Computed values

- MnWIr6 [P-6m2]: DFT (PBEsol) (remark: not the ground state) formation energy referenced to the P63/mmc phases of WIr3 and MnIr3 4.878 meV per atom, polycrystalline Poisson's ratio ν (Hill average) 0.275, longitudinal sound velocity vl (polycrystalline) 5.366 km/s, aggregate shear-wave velocity VS 2.990 km/s, Debye temperature from elastic constants 412.1 K